Relaxed structures from a DFT study of an adatom of Ti on free-standing monolayer TiS3

They can include metastable forms and reference structures, such as a clean host or a free molecule. Learned potentials proposed many of the starting structures, and made any amorphous part.

A slab (S144Ti49, charge +2, net moment 2 μB), relaxed in HSE06:
193
Lattice="20.373 0 0 0 20.0266 0 0 0 22" pbc="T T F"
S 0 1.487 8.101
S 3.396 1.493 8.089
S 6.791 1.493 8.08
S 10.187 1.492 8.077
S 13.582 1.493 8.08
S 16.978 1.493 8.089
S 0 3.509 8.102
S 3.393 3.515 8.093
S 6.789 3.516 8.081
S 10.187 3.515 8.076
S 13.584 3.516 8.081
S 16.981 3.516 8.094
S 0 6.49 8.099
S 3.392 6.49 8.094
S 6.788 6.49 8.086
S 10.187 6.49 8.083
S 13.585 6.49 8.086
S 16.982 6.49 8.094
S 0 8.512 8.1
S 3.392 8.512 8.094
S 6.788 8.512 8.086
S 10.187 8.512 8.083
S 13.585 8.512 8.086
S 16.982 8.512 8.094
S 0 11.493 8.103
S 3.393 11.486 8.094
S 6.789 11.485 8.082
S 10.187 11.487 8.077
S 13.584 11.485 8.081
S 16.981 11.486 8.094
S 0 13.515 8.103
S 3.395 13.509 8.089
S 6.791 13.508 8.08
S 10.187 13.51 8.078
S 13.582 13.508 8.08
S 16.978 13.509 8.089
S 3.401 16.501 8.107
S 6.786 16.502 8.088
S 10.187 16.502 8.074
S 13.588 16.502 8.088
S 16.973 16.502 8.107
S 3.4 18.526 8.106
S 6.786 18.526 8.088
S 10.187 18.526 8.074
S 13.588 18.526 8.088
S 16.973 18.526 8.106
S 0 16.502 8.155
S 0 18.527 8.155
Ti 1.709 2.508 9.577
Ti 5.105 2.509 9.568
Ti 8.494 2.506 9.562
Ti 11.88 2.506 9.562
Ti 15.268 2.509 9.568
Ti 18.664 2.507 9.577
Ti 1.7 7.501 9.581
Ti 5.097 7.501 9.572
Ti 8.49 7.501 9.566
Ti 11.883 7.501 9.566
Ti 15.277 7.501 9.572
Ti 18.674 7.501 9.581
Ti 1.709 12.494 9.578
Ti 5.105 12.492 9.569
Ti 8.494 12.496 9.562
Ti 11.88 12.496 9.562
Ti 15.268 12.492 9.569
Ti 18.664 12.494 9.578
Ti 1.747 17.514 9.585
Ti 5.12 17.514 9.587
Ti 8.499 17.514 9.562
Ti 11.874 17.514 9.562
Ti 15.254 17.514 9.587
Ti 18.627 17.515 9.585
S 1.696 4.989 10.487
S 5.093 4.998 10.474
S 8.489 4.999 10.465
S 11.884 4.999 10.465
S 15.28 4.998 10.474
S 18.677 4.989 10.487
S 1.696 10.012 10.487
S 5.093 10.004 10.474
S 8.489 10.003 10.466
S 11.884 10.003 10.466
S 15.281 10.004 10.474
S 18.677 10.012 10.487
S 1.714 15.021 10.493
S 5.101 15.004 10.464
S 8.491 15.009 10.453
S 11.882 15.009 10.453
S 15.272 15.003 10.464
S 18.66 15.021 10.493
S 1.714 20.007 10.492
S 5.101 20.025 10.464
S 8.491 20.019 10.453
S 11.882 20.019 10.453
S 15.272 20.025 10.464
S 18.659 20.007 10.492
S 0 2.487 11.336
S 3.408 2.49 11.338
S 6.799 2.496 11.329
S 10.187 2.495 11.324
S 13.575 2.496 11.329
S 16.965 2.49 11.338
S 0 7.501 11.342
S 3.399 7.501 11.337
S 6.793 7.501 11.331
S 10.187 7.501 11.328
S 13.58 7.501 11.331
S 16.975 7.501 11.337
S 0 12.514 11.337
S 3.408 12.512 11.339
S 6.799 12.506 11.329
S 10.187 12.506 11.325
S 13.575 12.506 11.329
S 16.965 12.512 11.339
S 6.804 17.514 11.334
S 10.187 17.514 11.325
S 13.57 17.514 11.334
S 0 17.517 11.375
S 3.403 17.514 11.364
S 16.97 17.514 11.364
Ti 0 0.028 12.169
Ti 3.47 0.006 12.221
Ti 6.827 0.012 12.222
Ti 10.187 0.005 12.218
Ti 13.546 0.013 12.222
Ti 16.903 0.006 12.221
Ti 3.404 5.007 12.241
Ti 6.799 5.006 12.23
Ti 10.187 5.004 12.226
Ti 13.575 5.006 12.23
Ti 16.969 5.007 12.241
Ti 3.404 9.994 12.242
Ti 6.799 9.996 12.23
Ti 10.187 9.997 12.226
Ti 13.575 9.996 12.23
Ti 16.969 9.994 12.242
Ti 0 14.972 12.171
Ti 3.471 14.995 12.222
Ti 6.827 14.989 12.222
Ti 10.187 14.997 12.218
Ti 13.546 14.989 12.222
Ti 16.903 14.995 12.222
Ti 0 5.012 12.252
Ti 0 9.989 12.253
S 1.65 1.047 13.659
S 5.09 1.011 13.728
S 8.494 1.013 13.715
S 11.879 1.013 13.715
S 15.283 1.011 13.728
S 18.724 1.046 13.66
S 1.705 4.002 13.74
S 5.103 3.991 13.715
S 8.492 3.991 13.711
S 11.881 3.991 13.711
S 15.271 3.991 13.715
S 18.668 4.001 13.74
S 1.701 6.025 13.72
S 5.099 6.014 13.722
S 8.492 6.014 13.714
S 11.882 6.014 13.714
S 15.275 6.013 13.722
S 18.672 6.024 13.72
S 1.701 8.976 13.721
S 5.099 8.988 13.722
S 8.492 8.988 13.714
S 11.882 8.987 13.714
S 15.275 8.988 13.722
S 18.672 8.976 13.72
S 1.705 10.999 13.741
S 5.103 11.01 13.716
S 8.492 11.01 13.711
S 11.881 11.01 13.711
S 15.27 11.01 13.716
S 18.668 10.999 13.741
S 1.65 13.955 13.661
S 5.091 13.99 13.728
S 8.494 13.988 13.715
S 11.879 13.988 13.715
S 15.283 13.99 13.728
S 18.724 13.954 13.661
S 5.156 16.014 13.698
S 8.505 16.013 13.702
S 11.868 16.013 13.702
S 15.218 16.013 13.698
S 5.156 19.014 13.697
S 8.505 19.015 13.702
S 11.868 19.015 13.702
S 15.217 19.014 13.697
Ti 0 17.514 13.782
S 1.862 15.964 13.926
S 18.512 15.963 13.926
S 1.862 19.064 13.926
S 18.511 19.064 13.926

A slab (S144Ti49, charge +1, net moment 1 μB), relaxed in HSE06:
193
Lattice="20.373 0 0 0 20.0266 0 0 0 22" pbc="T T F"
S 0 1.487 8.123
S 3.396 1.493 8.108
S 6.792 1.49 8.107
S 10.186 1.49 8.106
S 13.581 1.49 8.107
S 16.977 1.493 8.108
S 0 3.51 8.104
S 3.4 3.517 8.111
S 6.793 3.515 8.108
S 10.187 3.514 8.107
S 13.58 3.515 8.108
S 16.973 3.517 8.111
S 0 6.491 8.113
S 3.397 6.49 8.114
S 6.791 6.492 8.113
S 10.187 6.491 8.112
S 13.582 6.492 8.113
S 16.977 6.49 8.114
S 0 8.515 8.117
S 3.396 8.514 8.114
S 6.791 8.515 8.114
S 10.187 8.515 8.112
S 13.582 8.515 8.114
S 16.977 8.514 8.114
S 0 11.499 8.108
S 3.398 11.489 8.12
S 6.789 11.491 8.115
S 10.186 11.489 8.111
S 13.584 11.491 8.115
S 16.975 11.489 8.12
S 0 13.523 8.142
S 3.395 13.513 8.12
S 6.788 13.514 8.117
S 10.187 13.513 8.109
S 13.585 13.514 8.116
S 16.978 13.513 8.12
S 3.412 16.501 8.119
S 6.79 16.498 8.119
S 10.186 16.5 8.108
S 13.583 16.498 8.12
S 16.961 16.501 8.119
S 3.416 18.528 8.119
S 6.793 18.523 8.117
S 10.187 18.525 8.108
S 13.58 18.523 8.117
S 16.957 18.528 8.119
S 0 16.496 8.18
S 0 18.523 8.16
Ti 1.706 2.515 9.595
Ti 5.102 2.508 9.594
Ti 8.493 2.503 9.592
Ti 11.88 2.503 9.592
Ti 15.271 2.508 9.594
Ti 18.667 2.514 9.595
Ti 1.7 7.502 9.598
Ti 5.095 7.503 9.599
Ti 8.49 7.503 9.597
Ti 11.883 7.503 9.597
Ti 15.278 7.503 9.599
Ti 18.673 7.502 9.598
Ti 1.706 12.497 9.602
Ti 5.098 12.5 9.606
Ti 8.492 12.501 9.597
Ti 11.881 12.501 9.597
Ti 15.275 12.5 9.605
Ti 18.667 12.497 9.602
Ti 1.758 17.51 9.589
Ti 5.12 17.509 9.614
Ti 8.498 17.511 9.597
Ti 11.875 17.511 9.597
Ti 15.253 17.509 9.614
Ti 18.615 17.511 9.589
S 5.101 0 10.489
S 15.272 0 10.489
S 1.699 4.993 10.498
S 5.095 4.998 10.496
S 8.49 4.999 10.493
S 11.883 4.999 10.493
S 15.278 4.998 10.496
S 18.674 4.993 10.498
S 1.7 9.997 10.498
S 5.093 10.004 10.5
S 8.489 10.003 10.496
S 11.884 10.003 10.496
S 15.28 10.004 10.499
S 18.673 9.997 10.498
S 1.752 15.034 10.513
S 5.11 15.007 10.507
S 8.496 15.011 10.49
S 11.877 15.011 10.49
S 15.263 15.007 10.507
S 18.621 15.033 10.513
S 1.718 20.012 10.51
S 8.491 20.021 10.483
S 11.882 20.021 10.483
S 18.655 20.012 10.51
S 0 2.509 11.34
S 3.404 2.493 11.356
S 6.797 2.497 11.354
S 10.187 2.496 11.353
S 13.576 2.497 11.354
S 16.969 2.493 11.356
S 0 7.495 11.356
S 3.397 7.498 11.358
S 6.792 7.5 11.357
S 10.187 7.501 11.356
S 13.581 7.5 11.357
S 16.976 7.498 11.358
S 0 12.461 11.358
S 3.393 12.507 11.366
S 6.795 12.503 11.358
S 10.187 12.505 11.355
S 13.578 12.503 11.358
S 16.98 12.507 11.365
S 3.401 17.522 11.377
S 6.8 17.52 11.363
S 10.186 17.52 11.357
S 13.573 17.52 11.363
S 16.972 17.522 11.377
S 0 17.573 11.366
Ti 6.82 0.005 12.248
Ti 10.187 0.001 12.245
Ti 13.553 0.005 12.248
Ti 0 0.059 12.209
Ti -0.001 14.838 12.248
Ti 3.458 20.023 12.244
Ti 16.915 20.023 12.244
Ti 0 5.007 12.26
Ti 3.399 5.004 12.258
Ti 6.795 5.004 12.253
Ti 10.187 5.004 12.252
Ti 13.578 5.004 12.253
Ti 16.974 5.004 12.258
Ti 0 9.987 12.262
Ti 3.396 9.997 12.26
Ti 6.793 10.002 12.256
Ti 10.187 10.003 12.254
Ti 13.58 10.001 12.256
Ti 16.977 9.997 12.26
Ti 3.413 14.996 12.265
Ti 6.807 15 12.253
Ti 10.187 15.006 12.25
Ti 13.566 15 12.253
Ti 16.961 14.996 12.264
S 1.658 1.04 13.709
S 5.093 1.006 13.746
S 8.493 1.012 13.739
S 11.88 1.012 13.739
S 15.28 1.006 13.746
S 18.715 1.04 13.709
S 1.701 3.991 13.747
S 5.098 3.988 13.736
S 8.491 3.991 13.737
S 11.883 3.991 13.737
S 15.275 3.988 13.736
S 18.672 3.991 13.747
S 1.698 6.02 13.735
S 5.095 6.011 13.743
S 8.49 6.014 13.738
S 11.883 6.014 13.738
S 15.278 6.011 13.743
S 18.675 6.02 13.735
S 1.7 8.983 13.746
S 5.097 8.987 13.741
S 8.49 8.991 13.74
S 11.883 8.991 13.74
S 15.276 8.987 13.741
S 18.673 8.983 13.746
S 1.695 11.011 13.739
S 5.091 11.01 13.744
S 8.489 11.014 13.74
S 11.885 11.015 13.74
S 15.282 11.01 13.744
S 18.678 11.011 13.739
S 5.127 13.987 13.737
S 8.501 13.994 13.741
S 11.872 13.994 13.741
S 15.246 13.987 13.737
S 5.121 16.009 13.741
S 8.497 16.018 13.74
S 11.877 16.018 13.74
S 15.253 16.008 13.741
Ti 0 17.513 13.66
S 5.14 19.008 13.725
S 8.502 19.013 13.732
S 11.871 19.013 13.732
S 15.233 19.008 13.725
S 1.725 13.967 13.82
S 18.648 13.967 13.821
S 1.792 16.025 13.896
S 18.581 16.025 13.896
S 1.801 19.009 13.857
S 18.572 19.009 13.858

A slab (S144Ti49, charge +1, net moment 3 μB), relaxed in HSE06:
193
Lattice="20.373 0 0 0 20.0266 0 0 0 22" pbc="T T F"
S 3.399 1.494 8.049
S 6.793 1.491 8.05
S 10.187 1.49 8.048
S 13.58 1.49 8.05
S 16.974 1.494 8.049
S 6.792 3.515 8.05
S 10.187 3.514 8.047
S 13.581 3.515 8.05
S 10.187 18.524 8.05
S 0 1.486 8.063
S 0 3.51 8.057
S 3.398 3.518 8.057
S 16.975 3.518 8.057
S 0 6.493 8.061
S 3.395 6.492 8.059
S 6.79 6.493 8.056
S 10.186 6.492 8.055
S 13.583 6.493 8.056
S 16.978 6.492 8.059
S 0 8.517 8.066
S 3.395 8.516 8.061
S 6.79 8.517 8.058
S 10.186 8.516 8.055
S 13.583 8.516 8.058
S 16.978 8.516 8.061
S 0 11.503 8.073
S 3.392 11.492 8.075
S 6.786 11.491 8.062
S 10.186 11.489 8.055
S 13.587 11.491 8.062
S 16.98 11.492 8.075
S 0 13.527 8.096
S 3.393 13.516 8.074
S 6.787 13.515 8.064
S 10.186 13.513 8.055
S 13.586 13.515 8.064
S 16.98 13.515 8.074
S 0 16.494 8.139
S 3.402 16.498 8.083
S 6.783 16.497 8.068
S 10.186 16.499 8.05
S 13.59 16.497 8.068
S 16.971 16.498 8.083
S 0 18.521 8.109
S 3.407 18.524 8.075
S 6.787 18.521 8.064
S 13.586 18.521 8.064
S 16.965 18.524 8.075
Ti 1.709 2.509 9.538
Ti 5.103 2.508 9.537
Ti 8.493 2.504 9.534
Ti 11.88 2.504 9.534
Ti 15.27 2.508 9.537
Ti 18.664 2.508 9.538
Ti 1.7 7.503 9.546
Ti 5.096 7.504 9.543
Ti 8.49 7.504 9.54
Ti 11.883 7.504 9.54
Ti 15.277 7.504 9.543
Ti 18.673 7.503 9.546
Ti 8.491 12.5 9.542
Ti 11.882 12.5 9.542
Ti 8.497 17.51 9.539
Ti 11.876 17.51 9.54
Ti 1.704 12.505 9.561
Ti 5.098 12.501 9.555
Ti 15.275 12.501 9.555
Ti 18.669 12.504 9.561
Ti 1.745 17.513 9.555
Ti 5.113 17.509 9.566
Ti 15.26 17.509 9.567
Ti 18.628 17.513 9.555
S 5.102 0.001 10.433
S 15.271 0.001 10.433
S 1.698 4.991 10.446
S 5.095 4.999 10.439
S 8.49 5 10.434
S 11.883 5 10.434
S 15.278 4.999 10.439
S 18.675 4.991 10.446
S 5.092 10.003 10.447
S 8.489 10.002 10.44
S 11.884 10.002 10.44
S 15.281 10.003 10.447
S 8.497 15.011 10.434
S 11.876 15.011 10.434
S 1.724 20.024 10.442
S 8.492 20.022 10.424
S 11.881 20.022 10.424
S 18.649 20.023 10.443
S 1.699 9.999 10.451
S 18.674 9.999 10.451
S 1.748 15.033 10.474
S 5.11 15.006 10.457
S 15.263 15.006 10.457
S 18.624 15.032 10.473
S 0 2.495 11.289
S 3.407 2.495 11.301
S 6.797 2.498 11.296
S 10.186 2.498 11.294
S 13.576 2.498 11.296
S 16.966 2.495 11.301
S 0 7.494 11.304
S 3.398 7.497 11.303
S 6.792 7.5 11.301
S 10.186 7.501 11.299
S 13.581 7.5 11.301
S 16.975 7.497 11.303
S 0 12.478 11.322
S 3.396 12.505 11.32
S 6.797 12.501 11.306
S 10.186 12.503 11.3
S 13.576 12.501 11.306
S 16.977 12.505 11.319
S 3.396 17.524 11.337
S 6.803 17.521 11.308
S 10.186 17.52 11.299
S 13.57 17.521 11.308
S 16.977 17.524 11.338
S 0 17.602 11.338
Ti 0 0.014 12.114
Ti 3.46 0 12.188
Ti 6.822 0.01 12.19
Ti 10.186 0.004 12.187
Ti 13.551 0.01 12.19
Ti 16.913 -0.001 12.188
Ti 0 5.006 12.207
Ti 3.402 5.004 12.202
Ti 6.796 5.005 12.195
Ti 10.186 5.005 12.193
Ti 13.577 5.005 12.195
Ti 16.971 5.004 12.202
Ti 0 9.985 12.213
Ti 3.398 9.994 12.209
Ti 6.794 10.001 12.202
Ti 10.186 10.002 12.198
Ti 13.579 10.001 12.201
Ti 16.975 9.994 12.209
Ti -0.001 14.889 12.212
Ti 3.415 14.993 12.216
Ti 6.811 14.997 12.199
Ti 10.187 15.004 12.195
Ti 13.562 14.997 12.199
Ti 16.958 14.993 12.217
S 1.645 1.038 13.614
S 18.728 1.037 13.614
S 5.085 1.007 13.696
S 8.492 1.014 13.684
S 11.881 1.014 13.684
S 15.288 1.007 13.696
S 1.704 3.997 13.701
S 5.101 3.987 13.678
S 8.492 3.991 13.679
S 11.881 3.991 13.679
S 15.272 3.987 13.678
S 18.669 3.997 13.701
S 1.698 6.021 13.678
S 5.095 6.011 13.688
S 8.49 6.015 13.681
S 11.883 6.015 13.681
S 15.278 6.01 13.688
S 18.675 6.021 13.678
S 1.701 8.974 13.692
S 5.099 8.985 13.689
S 8.491 8.99 13.685
S 11.882 8.99 13.685
S 15.274 8.985 13.689
S 18.672 8.974 13.692
S 1.698 10.998 13.697
S 5.094 11.009 13.69
S 8.49 11.014 13.685
S 11.883 11.014 13.685
S 15.279 11.009 13.69
S 18.675 10.998 13.698
S 1.725 13.948 13.746
S 18.648 13.947 13.747
S 5.124 13.99 13.694
S 8.502 13.993 13.688
S 11.871 13.993 13.689
S 15.248 13.99 13.694
S 5.142 16.011 13.681
S 8.502 16.017 13.683
S 11.871 16.017 13.683
S 15.231 16.011 13.681
Ti 0 17.487 13.729
S 5.156 19.01 13.663
S 8.505 19.015 13.672
S 11.868 19.015 13.672
S 15.216 19.009 13.663
S 1.862 19.055 13.891
S 18.51 19.055 13.893
S 1.866 15.971 13.952
S 18.507 15.971 13.953

A slab (S144Ti49), relaxed in HSE06:
193
Lattice="20.373 0 0 0 20.0266 0 0 0 22" pbc="T T F"
S 3.394 1.486 8.137
S 6.79 1.485 8.133
S 10.186 1.484 8.131
S 13.583 1.485 8.133
S 16.978 1.486 8.138
S 0 3.506 8.127
S 3.398 3.511 8.133
S 6.792 3.51 8.131
S 10.187 3.509 8.13
S 13.581 3.51 8.132
S 16.975 3.511 8.132
S 0 6.488 8.137
S 3.394 6.488 8.136
S 6.79 6.488 8.134
S 10.186 6.488 8.133
S 13.583 6.488 8.134
S 16.978 6.488 8.136
S 0 8.513 8.138
S 3.394 8.513 8.136
S 6.79 8.513 8.134
S 10.187 8.513 8.133
S 13.583 8.513 8.134
S 16.979 8.513 8.136
S 0 11.495 8.126
S 3.398 11.49 8.132
S 6.792 11.491 8.131
S 10.186 11.492 8.13
S 13.581 11.491 8.131
S 16.974 11.49 8.132
S 0 13.519 8.15
S 3.394 13.515 8.137
S 6.79 13.516 8.133
S 10.186 13.517 8.131
S 13.583 13.516 8.133
S 16.979 13.515 8.137
S 3.416 16.5 8.127
S 6.796 16.501 8.132
S 10.187 16.501 8.127
S 13.577 16.501 8.132
S 16.956 16.5 8.128
S 3.416 18.528 8.128
S 6.796 18.527 8.132
S 10.187 18.527 8.127
S 13.577 18.527 8.132
S 16.957 18.528 8.127
S 0 1.482 8.15
S 0 16.5 8.174
S 0 18.528 8.175
Ti 1.706 2.508 9.62
Ti 5.101 2.502 9.621
Ti 8.492 2.497 9.619
Ti 11.881 2.497 9.619
Ti 15.272 2.502 9.621
Ti 18.666 2.507 9.62
Ti 1.699 7.5 9.623
Ti 5.095 7.501 9.622
Ti 8.489 7.501 9.62
Ti 11.884 7.501 9.62
Ti 15.278 7.501 9.622
Ti 18.674 7.5 9.624
Ti 1.706 12.494 9.619
Ti 5.101 12.5 9.621
Ti 8.492 12.504 9.619
Ti 11.881 12.504 9.619
Ti 15.272 12.5 9.621
Ti 18.667 12.494 9.619
Ti 1.762 17.514 9.596
Ti 5.122 17.514 9.627
Ti 8.498 17.514 9.619
Ti 11.875 17.514 9.619
Ti 15.251 17.514 9.627
Ti 18.612 17.514 9.596
S 1.698 4.997 10.521
S 5.093 4.999 10.518
S 8.489 4.999 10.514
S 11.884 4.999 10.514
S 15.28 4.999 10.518
S 18.675 4.997 10.521
S 1.698 10.005 10.521
S 5.093 10.003 10.517
S 8.489 10.002 10.514
S 11.884 10.002 10.514
S 15.28 10.003 10.518
S 18.675 10.005 10.521
S 1.715 15.026 10.532
S 5.102 15.005 10.513
S 8.491 15.008 10.51
S 11.882 15.008 10.51
S 15.271 15.005 10.513
S 18.658 15.026 10.532
S 1.715 20.003 10.532
S 5.102 20.023 10.513
S 8.492 20.02 10.51
S 11.881 20.02 10.51
S 15.271 20.023 10.514
S 18.658 20.003 10.532
S 0 2.512 11.37
S 3.398 2.494 11.381
S 6.793 2.499 11.378
S 10.186 2.498 11.376
S 13.579 2.499 11.378
S 16.975 2.494 11.381
S 0 7.501 11.379
S 3.396 7.501 11.379
S 6.792 7.501 11.377
S 10.186 7.501 11.376
S 13.581 7.501 11.377
S 16.976 7.501 11.379
S 0 12.489 11.369
S 3.398 12.507 11.381
S 6.793 12.502 11.378
S 10.186 12.503 11.376
S 13.58 12.502 11.378
S 16.975 12.507 11.381
S 0 17.514 11.368
S 3.404 17.514 11.39
S 6.797 17.514 11.382
S 10.187 17.514 11.379
S 13.576 17.514 11.382
S 16.969 17.514 11.39
Ti 0 0.097 12.236
Ti 0 14.907 12.237
Ti 3.448 0.003 12.271
Ti 6.811 0.003 12.273
Ti 13.562 0.003 12.273
Ti 16.925 0.002 12.271
Ti 0 5.008 12.283
Ti 3.398 5.002 12.278
Ti 6.794 5 12.272
Ti 10.186 5 12.271
Ti 13.579 5 12.272
Ti 16.975 5.002 12.278
Ti 0 9.994 12.283
Ti 3.398 10 12.278
Ti 6.794 10.001 12.272
Ti 10.186 10.002 12.27
Ti 13.579 10.001 12.272
Ti 16.975 10 12.278
Ti 3.448 14.999 12.27
Ti 6.811 14.999 12.273
Ti 10.186 15.005 12.27
Ti 13.562 14.999 12.273
Ti 16.925 14.999 12.27
Ti 10.186 20.023 12.271
Ti 0.001 17.514 13.653
S 1.666 1.044 13.764
S 5.103 1.009 13.774
S 8.495 1.008 13.767
S 11.878 1.008 13.767
S 15.27 1.008 13.774
S 18.706 1.044 13.764
S 1.699 3.988 13.766
S 5.096 3.987 13.759
S 8.49 3.987 13.757
S 11.883 3.987 13.757
S 15.277 3.986 13.758
S 18.674 3.989 13.767
S 1.699 6.019 13.763
S 5.095 6.012 13.763
S 8.49 6.012 13.76
S 11.883 6.012 13.76
S 15.278 6.011 13.764
S 18.674 6.019 13.762
S 1.699 8.982 13.761
S 5.095 8.99 13.763
S 8.49 8.99 13.76
S 11.883 8.99 13.76
S 15.278 8.989 13.763
S 18.674 8.982 13.762
S 1.7 11.013 13.767
S 5.096 11.015 13.758
S 8.49 11.015 13.757
S 11.883 11.015 13.757
S 15.277 11.014 13.759
S 18.674 11.013 13.766
S 1.666 13.957 13.763
S 5.103 13.993 13.773
S 8.495 13.993 13.767
S 11.878 13.993 13.767
S 15.27 13.993 13.773
S 18.707 13.957 13.762
S 5.126 16.017 13.756
S 8.496 16.018 13.759
S 11.877 16.018 13.759
S 15.248 16.017 13.756
S 5.126 19.011 13.756
S 8.496 19.01 13.759
S 11.877 19.01 13.759
S 15.247 19.01 13.756
S 1.788 16.019 13.872
S 18.585 16.019 13.874
S 1.788 19.009 13.871
S 18.585 19.01 13.873

A slab (S144Ti49, net moment 2 μB), relaxed in HSE06:
193
Lattice="20.373 0 0 0 20.0266 0 0 0 22" pbc="T T F"
S 0 1.477 8.13
S 3.398 1.489 8.111
S 6.79 1.483 8.118
S 10.187 1.485 8.113
S 13.583 1.483 8.118
S 16.975 1.488 8.111
S 0 3.503 8.094
S 3.403 3.513 8.113
S 6.792 3.508 8.114
S 10.187 3.51 8.113
S 13.581 3.508 8.114
S 16.971 3.513 8.113
S 0 6.488 8.104
S 3.399 6.488 8.105
S 6.793 6.488 8.11
S 10.186 6.488 8.112
S 13.58 6.488 8.111
S 16.974 6.488 8.105
S 0 8.514 8.104
S 3.399 8.513 8.105
S 6.793 8.513 8.11
S 10.186 8.513 8.112
S 13.58 8.513 8.11
S 16.974 8.513 8.105
S 0 11.499 8.094
S 3.402 11.488 8.113
S 6.791 11.494 8.114
S 10.186 11.492 8.113
S 13.581 11.494 8.114
S 16.97 11.488 8.113
S 0 13.525 8.13
S 3.398 13.513 8.111
S 6.79 13.519 8.118
S 10.186 13.517 8.112
S 13.583 13.519 8.118
S 16.975 13.513 8.111
S 3.415 16.5 8.125
S 6.79 16.501 8.129
S 10.186 16.501 8.118
S 13.583 16.501 8.129
S 16.958 16.5 8.125
S 3.415 18.528 8.124
S 6.79 18.527 8.129
S 10.187 18.527 8.118
S 13.583 18.527 8.129
S 16.958 18.528 8.125
S 0 16.5 8.17
S 0 18.529 8.17
Ti 1.704 2.504 9.594
Ti 5.095 2.499 9.604
Ti 8.49 2.498 9.601
Ti 11.883 2.498 9.601
Ti 15.278 2.499 9.605
Ti 18.67 2.504 9.594
Ti 1.699 7.501 9.59
Ti 5.094 7.501 9.595
Ti 8.489 7.501 9.598
Ti 11.884 7.501 9.598
Ti 15.279 7.501 9.595
Ti 18.674 7.501 9.59
Ti 1.703 12.498 9.594
Ti 5.095 12.502 9.605
Ti 8.49 12.504 9.601
Ti 11.882 12.504 9.601
Ti 15.278 12.502 9.605
Ti 18.669 12.498 9.594
Ti 1.754 17.514 9.592
Ti 5.112 17.514 9.626
Ti 8.495 17.514 9.608
Ti 11.878 17.514 9.608
Ti 15.261 17.514 9.626
Ti 18.619 17.514 9.592
S 1.701 5.004 10.486
S 5.094 4.999 10.493
S 8.489 5 10.494
S 11.884 5 10.494
S 15.279 4.999 10.493
S 18.672 5.004 10.486
S 1.7 9.998 10.486
S 5.094 10.003 10.493
S 8.489 10.002 10.494
S 11.884 10.002 10.494
S 15.279 10.003 10.493
S 18.672 9.998 10.486
S 1.753 15.019 10.501
S 5.107 15.004 10.51
S 8.495 15.008 10.496
S 11.877 15.008 10.496
S 15.266 15.004 10.51
S 18.619 15.019 10.501
S 1.754 20.009 10.501
S 5.107 20.024 10.51
S 8.496 20.02 10.496
S 11.878 20.02 10.496
S 15.266 20.024 10.51
S 18.62 20.009 10.501
S 0 2.537 11.342
S 0 7.501 11.344
S 3.396 7.501 11.349
S 16.977 7.501 11.349
S 0 12.465 11.343
S 3.39 2.499 11.359
S 6.793 2.501 11.358
S 10.187 2.499 11.357
S 13.58 2.501 11.358
S 16.983 2.499 11.359
S 6.79 7.501 11.353
S 10.186 7.501 11.354
S 13.582 7.501 11.353
S 3.39 12.502 11.359
S 6.793 12.501 11.358
S 10.186 12.502 11.357
S 13.58 12.501 11.358
S 16.982 12.503 11.359
S 0 17.515 11.371
S 3.389 17.514 11.383
S 6.796 17.514 11.37
S 10.186 17.514 11.365
S 13.577 17.514 11.37
S 16.984 17.514 11.383
Ti 0.001 0.122 12.242
Ti 0 5.008 12.246
Ti 3.393 5.002 12.249
Ti 16.98 5.002 12.249
Ti 0 9.994 12.247
Ti 3.393 10 12.249
Ti 16.98 10 12.249
Ti 0 14.879 12.241
Ti 3.397 -0.001 12.265
Ti 6.8 0 12.255
Ti 13.573 0 12.255
Ti 16.976 -0.001 12.265
Ti 6.79 5 12.25
Ti 10.186 5 12.25
Ti 13.583 5 12.25
Ti 6.79 10.001 12.25
Ti 10.186 10.002 12.25
Ti 13.582 10.001 12.25
Ti 3.397 15.003 12.265
Ti 6.8 15.001 12.255
Ti 10.186 15.005 12.254
Ti 13.573 15.001 12.255
Ti 16.976 15.003 12.264
Ti 10.187 20.023 12.254
S 5.111 1.009 13.743
S 8.496 1.009 13.745
S 11.877 1.009 13.745
S 15.262 1.009 13.743
S 1.695 3.989 13.731
S 5.091 3.988 13.735
S 8.488 3.988 13.737
S 11.885 3.988 13.737
S 15.282 3.988 13.735
S 18.678 3.989 13.732
S 1.697 6.02 13.73
S 5.092 6.013 13.736
S 8.488 6.013 13.737
S 11.884 6.013 13.737
S 15.281 6.013 13.736
S 18.676 6.02 13.73
S 1.696 8.982 13.73
S 5.092 8.989 13.736
S 8.488 8.989 13.737
S 11.884 8.989 13.737
S 15.281 8.989 13.736
S 18.676 8.982 13.73
S 1.695 11.013 13.732
S 5.091 11.014 13.735
S 8.488 11.014 13.737
S 11.885 11.014 13.737
S 15.282 11.013 13.735
S 18.678 11.013 13.732
S 5.111 13.993 13.743
S 8.496 13.993 13.745
S 11.876 13.993 13.745
S 15.262 13.992 13.742
S 5.124 16.015 13.738
S 8.497 16.017 13.743
S 11.876 16.017 13.743
S 15.249 16.014 13.739
Ti 0.001 17.514 13.668
S 5.124 19.014 13.738
S 8.497 19.011 13.743
S 11.876 19.011 13.743
S 15.25 19.013 13.738
S 1.707 1.039 13.802
S 18.667 1.039 13.801
S 1.707 13.963 13.802
S 18.666 13.963 13.803
S 1.798 16.024 13.904
S 18.575 16.025 13.904
S 1.798 19.004 13.905
S 18.576 19.004 13.906
